First-principles data

1. tetragonal MnNi$_{2}$Zn (space group P4/mmm), V$_{Mn}^{0}$, 32-atom supercell: DFT (r2SCAN) mean radial displacement of the defect's first coordination shell (positive outward) -0.041 Å, maximum atomic displacement in the host lattice 0.050 Å
2. Pb3Sn3Se2Te4 (space group Cm), neutral Pb vacancy (site 1 of 3), 36-atom cell: DFT (r2SCAN) mean radial displacement of the defect's first coordination shell (positive outward) 0.074 Å, maximum atomic displacement in the host lattice 0.162 Å
3. FePtNi2 (space group P4/mmm), neutral Pt vacancy, 32-atom cell: DFT (r2SCAN) mean radial displacement of the defect's first coordination shell (positive outward) -0.056 Å, maximum atomic displacement in the host lattice 0.102 Å
4. tetragonal Ca$_{2}$CoPt$_{3}$Si$_{4}$ (space group P-4m2), Co$_{Pt}^{0}$ (5-fold site), 30-atom supercell: DFT (r2SCAN) mean radial displacement of the defect's first coordination shell (positive outward) -0.171 Å, maximum atomic displacement in the host lattice 0.193 Å
5. CoPt9Ni2 (space group P4/mmm), neutral Pt vacancy (site 3 of 4), 48-atom cell: DFT (PBEsol) mean radial displacement of the defect's first coordination shell (positive outward) -0.056 Å, maximum atomic displacement in the host lattice 0.078 Å
6. Co2Al5 (space group P63/mmc), neutral Co-on-Al antisite (next to 8 Al and 4 Co), 28-atom cell: DFT (r2SCAN) mean radial displacement of the defect's first coordination shell (positive outward) -0.043 Å, maximum atomic displacement in the host lattice 0.125 Å
7. cubic Ti$_{3}$Cu (space group Pm-3n), Ti$_{Cu}^{0}$, 32-atom supercell: DFT (r2SCAN) mean radial displacement of the defect's first coordination shell (positive outward) 0.037 Å, maximum atomic displacement in the host lattice 0.054 Å
8. triclinic Zr$_{4}$Ti$_{3}$N$_{7}$ (space group P-1), V$_{N}^{0}$ (next to 6 Zr), 28-atom supercell: DFT (r2SCAN) mean radial displacement of the defect's first coordination shell (positive outward) 0.031 Å, maximum atomic displacement in the host lattice 0.035 Å